Calculated properties

With DFT-r2SCAN, we obtain for tetragonal Y$_{2}$Ni$_{3}$AgSi$_{4}$ (P-4m2, tetragonal) an elastic constant (C11) of 241 GPa, an elastic constant (C12) of 64.6 GPa, an elastic constant (C13) of 106 GPa, an elastic constant (C33) of 224 GPa, an elastic constant (C44) of 84.7 GPa and an elastic constant (C66) of 57.5 GPa.